Simulation summary

Mg2LaSbO6 (R3) by LAK => calculated band gap 3.96 eV
C₁₂H₁₂S₄ (P2₁/c), at 6 GPa by r²SCAN+D3(BJ) => calculated band gap 1.02 eV
C7H5NS5 (P-1), -1.5% uniaxial strain along [100] by r²SCAN+D4 => calculated band gap 1.11 eV
FeCo₃Pd (P2₁/m) by hybrid DFT (HSE06) => calculated band gap 0.00 eV